Calculated properties

Q: What does derived from AMSET without the carriers' screening of phonons (r2SCAN's bands fitted to HSE06's, with spin-orbit coupling), and from the phonons' Boltzmann equation (r2SCAN) give for Mg4ZnSe5 (space group R3m, no. 160)?
A: The ZT_max (n-type, T = 900 K, κph scaled from 300 K) is 0.066.

Q: What does DFT-r2SCAN give for BeZnGe2As4 (space group I-4, no. 82)?
A: The V/N is 21 Å³/atom.

Task: estimate the DFT-r2SCAN result for a (110) slab of Ag2HgSiS4 (space group I-42m, no. 121).
Answer: E_surf 0.4 J/m2

Q: What does r2SCAN+rVV10, harmonic give for AgCu2SbTe4 (space group I-42m, no. 121)?
A: The lowest r2SCAN phonon frequency at zone-boundary points q = G/2 (negative if imaginary) is 23 cm⁻¹, the highest optical phonon frequency at the Gamma point calculated with r2SCAN without LO/TO splitting is 177 cm⁻¹, the r2SCAN-calculated lowest optical vibrational frequency at Γ (minus sign for imaginary modes) is 36 cm⁻¹, the mode-averaged phonon frequency ω_avg from the r2SCAN meta-GGA is 112 cm⁻¹, the zero-point energy EZP from r2SCAN phonons is 20.8 meV/atom and the r2SCAN ratio of the top to the bottom of the first phonon gap (1 if gapless) is 1.04.